Calculated properties

amorphous form of InGaZnO$_{4}$, Zn atom (bonded to 5 O; 2.69 Å from the defect) at interstitial H (charge +1; as a hydroxyl; nearest metals Ga at 2.4 Å, Zn at 2.5 Å, Zn at 2.7 Å, Zn at 2.8 Å and Ga at 3.0 Å) by r²SCAN (remark: such values missed their lab check; a learned potential made the glass) -> C_Q (e²qQ/h) of ⁶⁷Zn -16.8 MHz, EFG tensor asymmetry 0.73